formula	symmetry	theory	spread of the onset of absorption between polarisations [eV]	electronic permittivity by independent particles	limiting solar efficiency of a film 500 nm thick [%]	absorption coefficient at 589 nm [per μm]
Cu2ZnSiTeSe3	Cm	r²SCAN+rVV10 with independent particles and HSE06's gap	0.31	8.20	28.5	5.38